Within DFT-r2SCAN, Ga₄N₃As (P3m1) ((101̄0)-plane biaxial strain: +3%, cell clamped out of plane) is found to have a calculated band gap of 0.0 eV.

In3AlSb3As (Cm) (-1% uniaxial strain along [100]) was studied in mBJ, where its calculated smallest direct gap equals 0.660 eV.